Calculated properties

At the r²SCAN+U level, MgNi4O8 in No. 166 (temperature: 300, grain: 1) (remark: without scattering by spins) shows a largest eigenvalue of κ_lat (r2SCAN+U, phonon BTE, T = 300 K) of 44.37 W/(m·K), a directionally averaged isotopically pure lattice thermal conductivity κ_lat at room temperature from the Boltzmann transport equation with r²SCAN+U of 34.13 W/(m·K), a lattice thermal conductivity along the a axis at room temperature from the Boltzmann transport equation with r2SCAN+U of 44.37 W/(m·K), a b-axis κL at room temperature from the phonon BTE with r2SCAN+U of 44.37 W/(m·K) and a lattice thermal conductivity along the c axis at room temperature (BTE, r2SCAN+U) of 9.66 W/(m·K).
At the r²SCAN+U level, karrooite (magnesium dititanate) (temperature: 300, grain: 50) shows a largest eigenvalue of κ_lat (r2SCAN+U, phonon BTE, T = 300 K) of 11.73 W/(m·K), a directionally averaged isotopically pure lattice thermal conductivity κ_lat at room temperature from the Boltzmann transport equation with r²SCAN+U of 10.95 W/(m·K), a four-phonon contribution to the total scattering rate of heat-carrying phonons at room temperature (BTE, r2SCAN+U) of 6.6 %, a Λ50 (r2SCAN+U phonon BTE, 300 K) of 67.8 nm, a lattice thermal conductivity along the a axis at room temperature from the Boltzmann transport equation with r2SCAN+U of 11.73 W/(m·K) and a b-axis κL at room temperature from the phonon BTE with r2SCAN+U of 10.20 W/(m·K).